ZrTaN (P4/nmm) by Ziman's formula (on r2SCAN's electron-phonon coupling, with PBEsol's spin-orbit correction) -> temperature coefficient of the phonon-limited resistivity at 300 K 0.410 % per K